Computed values

At the r²SCAN+rVV10 level, glassy B2O3-SiO2-ZrO2 (molar ratio 29.9:40.3:29.9) (remark: a learned potential made the glass) shows a mean Born charge (B) of 2.38 e, a mean Born charge (O) of -1.82 e, a mean Born charge (Si) of 3.43 e and a mean Born charge (Zr) of 4.60 e.
At the r²SCAN+rVV10 level, glassy Zr0.58Hf0.42O1.45N0.36 (remark: a learned potential made the glass) shows a harmonic heat capacity (500 K) of 0.403 J/(g K) and a harmonic heat capacity (600 K) of 0.416 J/(g K).